Computed values

Formula	Space group	Functional	Average distance from the Ti site to its 7 nearest neighbors [angstrom]
Y3TiO6	Cm	DFT-PBE	2.416